First-principles data

formula & symmetry & case & measured & method & remark & result \\
\hline
LiAuSe & P4/mmm & - & - & DFT-r2SCAN & - & D(E) averaged from about 0.2 eV below to about 0.2 eV above E$_F$ 0.268 states/eV per atom; mean Fermi velocity ⟨v$_F$⟩ 6.286 10⁵ m/s \\
Zn4SSeTe2 & P3m1, trigonal & - & - & DFT-PBE & - & bulk elastic modulus 50 GPa \\
SnGeSiO$_6$ & P2 & - & - & DFT-HSE06 & - & calculated VBM–CBM gap 4.83 eV \\
V$_2$TiHfO$_8$ & Pm & - & - & DFT-r2SCAN & - & magnetic moment per atom 0.17 Bohr magnetons per atom \\
HfSiC2 & P3m1 & - & - & SevenNet-l3i5 (machine-learned potential) & - & lowest zone-centre optic mode frequency (negative when imaginary) 24.92 cm⁻¹ \\
β-Si3N4 & P63/m & +3.6% uniaxial strain along [1-100], other dimensions held & Si3N4 (amorphous): electron mass 0.5 m_e (film, approximate value) & GFN1-xTB (tight binding) & - & electron effective mass m* 1.28 m_0 \\
GePbCSn & Pmm2 & - & - & DFT-PBE & - & calculated VBM–CBM gap 0.00 eV \\
Ga$_3$AlN$_4$ & P3m1 & -0.75% axial strain in the [11$\bar{2}$0] direction & - & DFT-PBEsol & without LO-TO splitting & ω$_{max}$(Γ) 759 cm⁻¹ \\
chalcopyrite ZnSnP2 & I-42d & +2.4% biaxial strain in the (100) plane & - & DFT (LDA) & - & electron effective mass m* 0.06 m_0 \\
YGaO3 & I4/mcm & - & - & SevenNet-0 (machine-learned potential) & - & enthalpy of formation -2.63 eV atom⁻¹ \\
Zn$_2$SSe & R3m & under uniaxial strain of +1.6% in the [0001] direction, other dimensions fixed & - & Stillinger-Weber (force field) & - & strain energy 2.529 meV atom⁻¹; uniaxial stress (tension positive) 2.349 GPa \\
TaSbO5 & I4mm & - & - & DFT-PBEsol & - & electron effective mass m* 0.92 m_0 \\
AlVHfC & P$\bar{3}$m1 & ordered, space group P$\bar{3}$m1, 0% unlike pairs & - & optB88-vdW & - & D(E) averaged from about 0.4 eV below to about 0.4 eV above E$_F$ 0.492 states/eV per atom \\
Al$_5$GaSb$_3$As$_3$ & Pm & - & - & DFT-PBEsol & - & average volume per atom 25.9 Å^3/atom \\
Sr2SeSO2 & Cc & +2% biaxial strain in the (001) plane & - & DFT-PBEsol & - & strain energy 4.901 meV atom⁻¹; average of the two in-plane principal stresses (tension taken as positive) 1.893 GPa \\
Al$_3$Ga$_2$InN$_6$ & Cm & +0.5% axial strain in the [001] direction & - & DFT-r2SCAN & - & calculated VBM–CBM gap 2.44 eV \\
Te2MoO9 & P4/mmm & - & - & PET-OMat-S (machine-learned potential) & - & Voigt–Reuss–Hill shear modulus 126.6 GPa; VRH Young's modulus 299.9 GPa; elastic constant C$_{11}$ 489.1 GPa; elastic constant C$_{12}$ -2.84 GPa; elastic constant C$_{13}$ -7.33 GPa; elastic constant C$_{33}$ 481.1 GPa \\
Pt2PdNiGe4 & Pm & - & - & DFT-PBE & - & enthalpy of formation -0.38 eV atom⁻¹ \\
TaSnS4 & P-6m2 & - & - & r²SCAN+rVV10 & - & lowest zone-centre optic mode frequency (negative when imaginary) -62.29 cm⁻¹ \\
Mn$_3$InZn$_2$O$_8$ & R$\bar{3}$m & - & - & PBE+U & - & maximum spin magnetic moment on a single atom 3.920 μB \\
CrWB$_8$ & C2/m & (100)-plane biaxial strain: -4.5% & - & DFT-PBE & - & D(E) averaged from about 0.2 eV below to about 0.2 eV above E$_F$ 0.103 states/eV per atom; strain energy 71.14 meV atom⁻¹; average of the two in-plane principal stresses (tension taken as positive) -33.46 GPa \\
BiSbSeTe$_2$ & Cm & - & - & rev-vdW-DF2 & doubtful: it includes the strain energy of another functional's geometry & enthalpy of formation -0.22 eV atom⁻¹ \\
Sn$_8$Cu$_3$Au$_5$ & P$\bar{3}$m1 & - & - & PW91 & doubtful: it includes the strain energy of another functional's geometry & enthalpy of formation -0.12 eV atom⁻¹ \\
GaInSc$_2$O$_6$ & P$\bar{3}$m1 & (0001)-plane biaxial strain: -1.6% & - & DFT-PBEsol & - & direction-averaged hole mass m$_h$ (harmonic mean) 0.766 m_0; strain energy 8.367 meV atom⁻¹; average of the two in-plane principal stresses (tension taken as positive) -7.018 GPa \\
Pb2TeS & R-3m & - & - & PET-OMat-S (machine-learned potential) & - & average volume per atom 31.0 Å^3/atom \\
ZnMgSn$_6$O$_8$ & - & 2D sheet, +4% in-plane biaxial strain & - & DFT-PBEsol & - & strain energy 26.14 meV atom⁻¹; mean in-plane 2D stress (positive = tensile) 2.772 N/m \\
ZrTiSr$_2$O$_6$ & P4/mmm & - & - & DFT-r2SCAN & - & density 5.190 g cm⁻³; mean nearest-neighbour distance 2.151 Å; unit-cell edge length a 5.688 Å; lattice constant c 4.058 Å; ⟨d⟩ from the Sr site to its 12 NNs 2.853 Å \\
AlScY$_6$N$_8$ & C2/m & - & - & DFT (LDA) & - & enthalpy of formation -1.95 eV atom⁻¹ \\
TiZrBa$_2$O$_6$ & P4mm & (001)-plane biaxial strain: -1.2% & - & PBEsol+U & doubtful & direction-averaged hole mass m$_h$ (harmonic mean) 1.287 m_0 \\
Ge$_5$C & P$\bar{6}$2m & (0001)-plane biaxial strain: +1% & - & DFT-PBE & - & average volume per atom 19.6 Å^3/atom \\
ZrMo2O8 & - & sheet, +0.5% biaxial strain in its plane & - & DFT-PBE & - & conduction band minimum below the vacuum level 5.56 eV \\
ZrPtS4 & P2/m & -4.5% biaxial strain in the (100) plane, other dimensions held & - & PBE+D3(BJ) & doubtful: the gap is so narrow that the bands may be inverted & direction-averaged hole mass m$_h$ (harmonic mean) 0.459 m_0 \\